DFT results

r²SCAN run on Zr3S (I-4), (100) surface, 10.7 Å film finished: density of states N(E) averaged over approximately EF ± 0.2 eV = 0.967 states/eV per atom
r2SCAN+D3(BJ) run on BeCd2SeTe2 (No. 119) finished: conduction-band effective mass = 0.14 m0
HSE run on Mg5AuZn2 (I4/mcm) finished: density of states N(E) averaged over approximately EF ± 0.4 eV = 0.260 states/eV per atom
DFT-LDA run on ordered W0.5Mo0.5Al (No. 99), (110) surface, 11.4 Å film finished: work function Φ = 4.76 eV
r2SCAN+D3(BJ) run on Al3As4Ca4GaO4 (No. 8) (remark: doubtful: it includes the strain energy of another functional's geometry) finished: enthalpy of formation = -2.03 eV/atom
PET-MAD-S 1.6+D3(BJ) (machine-learned potential) run on CaIn2S2Te2 (No. 5) finished: highest phonon frequency at q = 0 for the cell used in the calculation = 314.1 cm⁻¹
GGA-PBEsol run on TaNb3Ti2C6 (C2/m), (110) surface, 8.9 Å film finished: density of states N(E) averaged over approximately EF ± 0.2 eV = 0.316 states/eV per atom
r2SCAN+SOC run on Nb5WC3N3 (P3m1), neutral C vacancy (site 1 of 3), 48-atom cell finished: density of states N(E) averaged over approximately EF ± 0.4 eV = 0.327 states/eV per atom
SevenNet-l3i5 (machine-learned potential) run on AuAg (Pmma) finished: volume = 18.1 Å^3/atom
HSE run on TiMo3S2Se6 (P3m1), Ta substituting for Mo (site 2 of 3), 1 in 12 finished: density of states N(E) averaged over approximately EF ± 0.4 eV = 0.132 states/eV per atom
HSE run on RaB2SnO6 (R-3), neutral Sn vacancy, 40-atom cell finished: calculated widest band gap in the vicinity of the Fermi level = 3.739 eV, total spin magnetic moment of the cell = 4 μ_B, highest spin magnetic moment among all atomic sites = 0.394 μ_B
MACE-MPA-0 (machine-learned potential) run on chromium tungsten osmium sulfide (CrW5Os2S8) (No. 1) finished: θD from elastic constants = 284.0 K
r2SCAN+rVV10 run on cobalt(III) chloride (No. 12) finished: a = 5.722 angstrom, lattice parameter b = 9.908 angstrom, length of lattice vector c = 5.924 angstrom, mass density = 3.433 g/cm^3, average nearest-neighbor distance = 2.238 angstrom, lattice parameter β (conventional cell) = 107.8 degrees
PET-OMAD-S (machine-learned potential) run on intermetallic KPbBi (No. 186), (11-20) surface, 9.3 Å film finished: surface energy σ = 0.26 J/m2
GAM run on tantalum tungsten tin sulfide (TaW2SnS8), 2D sheet finished: work function Φ = 5.74 eV
HSE run on intermetallic Hf3Zn2 (No. 123), (101) surface, 12.7 Å film finished: work function Φ = 4.00 eV
HSE run on Pr2S2Te (No. 139) finished: highest spin magnetic moment among all atomic sites = 1.898 μ_B
r²SCAN run on intermetallic PtIn2 (No. 225), Rh incorporated on the In sublattice (RhIn), 1 in 16 (remark: doubtful) finished: density of states N(E) averaged over approximately EF ± 0.4 eV = 0.339 states/eV per atom
HSE run on SrPd4Ag (F-43m), neutral Pd vacancy, 24-atom cell, from the pure elements (remark: doubtful: it includes the strain energy of another functional's geometry) finished: formation energy = 1.30 eV
r²SCAN run on ruthenium germanide (Ru8Ge) (No. 12) finished: volume = 13.8 Å^3/atom
GGA-PBEsol run on potassium lead iridium hydride (KPbIrH6) (No. 156) finished: bulk modulus = 19 GPa
PBEsol+DMFT run on magnesium palladium nickel oxide (MgPdNiO4) (No. 74) finished: largest lasting magnetic moment of any d shell in the paramagnetic regime = 1.855 μ_B, max. instantaneous d moment = 1.894 μ_B
DFT-LDA run on UAs (Fm-3m), neutral U interstitial, 32-atom cell finished: density of states N(E) averaged over approximately EF ± 0.4 eV = 2.893 states/eV per atom, spin polarization near EF = 55.82 %, total spin magnetic moment of the cell = 26.46 μ_B, highest spin magnetic moment among all atomic sites = 1.776 μ_B
MS1 run on intermetallic TmAg2In (No. 225) finished: calculated VBM–CBM gap = 0.00 eV